With ωB97M-V/SMD//B3LYP-D4, we obtain for the second transition state in the aqueous cleavage of the Ti-N bond of Ti(NH2)3-NHTi(NH2)3 (a cluster model of a nitrogen-rich nitride of Ti) by H2O2 (keeping its O-O bond) (3 further explicit waters, etchant at 1 mol/L, a path on which the metal first binds the new group; at this point: H transfer) a Wiberg bond index of the Ti–N bond to the leaving group of 0.47, a central Ti atomic charge (IAO) of 1.35 e and an IAO atomic charge on the departing N atom of -0.93 e.
With ωB97M-V/SMD//B3LYP-D4, we obtain for the first transition state in the aqueous cleavage of the Ti-N bond of Ti(OH)3-NHTi(OH)3 (a cluster model of the oxidised surface of a nitride of Ti) by acetic acid (3 further explicit waters, etchant at 1 mol/L, a path on which the metal first binds the new group; at this point: Ti-O forms) a Wiberg bond index of the Ti–N bond to the leaving group of 0.50, a central Ti atomic charge (IAO) of 1.43 e, an IAO atomic charge on the departing N atom of -0.95 e and a Wiberg bond index of the forming Ti–O bond of 0.05.